DFT results

Task: estimate the r²SCAN+rVV10 result for a C atom (bonded to 2 C and N) of intact adsorbed aniline on clean a-Al$_{2}$O$_{3}$ slab (adsorbed at a surface density of 0.90 × 10¹⁴ per cm²) (remark: one small patch, and a learned potential made the glass).
Answer: d(C–C) 1.39 Å, length of the C–N bond 1.45 Å and height h above the top non-H atom of the adsorbate-free slab 1.8 Å

Task: estimate the hybrid DFT (HSE06) result for S-site C paired with S-site C in 2H-tungsten disulfide (P6$_{3}$/mmc) (2H structure, lattice constants fixed to experiment, defect charge -2, point group D$_{3h}$).
Answer: C–C bond length at the defect 1.687 Å